crystal & space group & system & theory & ionization energy [eV] \\
\hline
HfSSe & P3m1, trigonal & atomically thin sheet, 5-layer & DFT-PBE & 5.7 \\